Cu₂SbPS₆ (space group #8) was studied in HSE06, where its crystallographic density D_x equals 3.233 g/cm3, its ⟨d_NN⟩ equals 2.175 Å, its unit-cell parameter a equals 10.93 Å, its unit-cell edge length b equals 6.628 Å, its c-axis length equals 8.156 Å and its lattice angle β of the conventional cell equals 124.9 deg.

A (100)-oriented surface of iron monoboride (space group #63) (film 4.2 angstroms in thickness) was studied in PBEsol, where its surface energy σ equals 3.7 J/m2.

A neutral vacancy on the La sublattice (site 2 of 2) in La₃GeSe₂ (space group #71) (30-atom supercell, referenced to the pure elements) was studied in rev-vdW-DF2 (remark: doubtful: it includes the strain energy of another functional's geometry), where its defect formation enthalpy ΔH_f equals 3.7 eV.

Within SOGGA, a P substitutional on N (site 2 of 5) in In₃Ga₃N₅As (space group #156) (1/20 substitution) is found to have a substitution energy E_sub of 1.2 eV.